DFT results

## reaction AlI3* → AlI2* + I* on Al-terminated θ-CuAl2(001) precovered with 15.7 Al per nm², 1.46 nm² cell
RPBE//rev-vdW-DF2 results
remark: the clean surface's value is doubtful
ΔETS relative to the clean surface (gas-phase reference for both): 0.13 eV

## F⁻-induced Ge–Si bond scission in the SiGe model cluster GeH2(SiH3)-SiH3 in water, no further explicit waters, etchant at 1 mol/L, direct path with no adduct
LC-ωPBE-D3(BJ)/SMD//B3LYP-D4 results
remark: this method missed its lab check; rough, as its top isn't a saddle; with so few waters the barrier may be far off; ωB97M-V's barriers for Ge and SiGe are far above those from measured etch rates
Gibbs free energy of activation ΔG‡ at 25 °C for the greatest climb from the reactants or any previously reached minimum: 120.0 kJ/mol
log10 of the per-bond transition state theory rate in s⁻¹ at 25 °C in 1 M etchant: -8.2

## aluminum nitride (AlN), pair made of Ca on the Al site and Ti on the Al site, charge +1, spin 1/2, about C1 symmetry
DFT-HSE06 results
spin population summed over all Al atoms: -0.01 electrons
spin population summed over all Ca atoms: 0.05 electrons
spin population summed over all N atoms: 0.96 electrons
spin population summed over all Ti atoms: 0.00 electrons

## AlMo3 [Pm-3n, #223], Be on the Mo site
RPBE on r2SCAN geometries results
remark: not checked against measurements
heat of solution of beryllium (references: bulk Be and bulk Mo): 1.59 eV

## reactant complex (RC) of the protolysis Ga(CH3O)F2(g) + CH3OH(g) → Ga(CH3O)2F(g) + HF(g), singlet
ωB97M-V//ωB97X-D3(BJ) results
remark: not checked against measurements
298 K enthalpy referenced to the isolated reactants: -103.8 kJ/mol

## antipolar o-Hf0.5Zr0.5O2 (Pbca) with uncompensated V_O on 3.12% of O sites, clamped to the polar phase's (001) plane at -2% biaxial strain, in its own lowest orientation, one quasi-random Hf16Zr16O62 cell
r2SCAN+rVV10 results
remark: not checked against measurements
relative energy with respect to the ferroelectric Pca2_1 film: -45.1 meV per formula unit

## hydroxylated α-Al2O3(0001), with 15.3 bridging OH per nm², Al atom (in C2H6AlO; bonded to O and C, and to 2 O of the surface) of the adsorbed product of the step O-AlMe2* + H2O2 → O-AlMe(OMe)* + H2O (earlier: AlMe3 monomer binds at O-H and loses Me as CH4), coverage 0.73 per nm²
r2SCAN on r2SCAN+rVV10 geometries results
remark: the product may have lower forms
net Bader charge of the aluminum atom in the ground state: 2.42 e
QTAIM charge of Al in the presence of the core hole, including the hole's charge: 2.75 e
Bader electrons gained by the adsorbate upon core-hole creation (overestimates the charge transfer): 0.27

## surface reaction Mo(C6H6)2(ads) → Mo(C6H6)(ads) + C6H6(ads) on NH-covered Mo(110) (9.1 NH per nm²), 1.75 nm² cell
r2SCAN+rVV10//rev-vdW-DF2 results
remark: the same calculation in rev-vdW-DF2 missed its lab check on clean surfaces' barriers; the layer has a lower arrangement that the search missed; the barrier may be too high, as the path starts above the reactants' lowest state; the saddle has no imaginary mode on a rigid slab; the clean surface's value is doubtful; DFT didn't follow the whole path; it binds differently on the clean surface
ΔETS relative to the clean surface (gas-phase reference for both): 1.72 eV

## β-ZrF4(100), ligand transfer F* + Ga(NMe2)3 → NMe2* + GaF(NMe2)2, which hands NMe2 to a top Zr atom (originally bonded to 6 F), 1.54 nm² cell
rev-vdW-DF2//r2SCAN+rVV10 results
remark: r2SCAN+rVV10 missed its lab check on barriers; a lower path may exist
activation barrier relative to the adsorbed state: 0.62 eV
energy of the transition state relative to the isolated reactants: -0.90 eV
reverse barrier height referenced to the adsorbed products: 0.09 eV

## In2O3 in the amorphous phase, O atom (bonded to 4 In; 2.72 Å from the defect) at interstitial H (charge -1; as a hydroxyl; nearest metals In at 2.4 Å, In at 2.6 Å, In at 2.6 Å, In at 2.9 Å and In at 2.9 Å)
LAK on r2SCAN geometries results
remark: such values missed their lab check; a learned potential made the glass; it may ionize in a larger cell; metals trap two of the electrons, and in HSE06 such forms are almost never as stable as charge +1; includes a lasting rearrangement of the glass
¹⁷O NMR quadrupolar coupling parameter C_Q: 2.58 MHz

## amorphous In-Ga-Zn oxide (In:Ga:Zn = 1:1:2), metal with a share of the trapped electrons at an O vacancy holding one H (charge -1; with two electrons trapped on metals)
HSE06 on r2SCAN geometries results
remark: such values missed their lab check; a learned potential made the glass; most sites may ionize in a larger cell; some sites include a lasting rearrangement of the glass; most sites are probably less stable than at charge +1
⁶⁷Zn QCC magnitude (C_Q), avg. of 14 sites where the metal is Zn: 23.6 MHz
lower end of the range of ⁶⁷Zn C_Q magnitudes across 14 sites occupied by zinc: 12.3 MHz
maximum absolute nuclear quadrupole coupling constant C_Q of zinc-67 among 14 sites where that atom is zinc: 43.1 MHz
1σ width of the distribution of zinc-67 quadrupolar coupling (C_Q) magnitudes over 14 Zn sites: 9.0 MHz

## amorphous phase of In-Ga-Zn-O with 3:1:1 cation stoichiometry, O atom (bonded to 4 In; 3.61 Å from the defect) at an O vacancy (charge 0; the missing O was bonded to 3 In; nearest metals In at 1.7 Å, In at 1.9 Å, In at 2.0 Å, In at 3.6 Å and Zn at 3.7 Å)
DFT-r2SCAN results
remark: such values missed their lab check; a learned potential made the glass; the sign means little, as η is near 1
¹⁷O NMR quadrupolar coupling parameter C_Q: 1.56 MHz
asymmetry parameter η of the electric field gradient tensor: 1